Calculated properties

Ba2MgGa3Al4 [P-4m2], neutral Al-site vacancy (site 2 of 3), 30-atom cell / PBEsol / electronic DOS in a window of about ±0.4 eV centered on the Fermi energy 0.325 states/eV per atom
Y5Ga2Sn [Fmmm], neutral Sn-on-Ga antisite, 32-atom cell / PBEsol (remark: doubtful: it relaxed to a cell whose proportions differ from the given one's by over 8%) / electronic DOS in a window of about ±0.4 eV centered on the Fermi energy 1.070 states/eV per atom
HfCrAl4 [Pmma] / vdW-DF-C09 / electronic DOS in a window of about ±0.4 eV centered on the Fermi energy 0.568 states/eV per atom / spin polarisation near the Fermi level -8.26 % / highest spin magnetic moment among all atomic sites 1.036 μB
TaMo3Se8 [Pm] / r2SCAN / electronic DOS in a window of about ±0.4 eV centered on the Fermi energy 0.305 states/eV per atom